Calculations on Ca1 Cu4 Zn4 (space group #87) with DFT-r2SCAN yield a unscreened plasma energy of free electrons of 5.95 eV, a least unscreened plasma energy over polarisations of 5.42 eV, a lowest plasmon of 11.24 eV, a plasmonic quality −ε1/ε2 at 633 nm of 1.6, a sunlight absorbed by an opaque piece of 24 % and a daylight through a 10 nm film of 41 %.
Calculations on AgOsCl6 (space group P42/m) with DFT-r2SCAN yield a hole mass (in the ab plane) of 7.7 m_e and a hole mass (along c) of 5.2 m_e.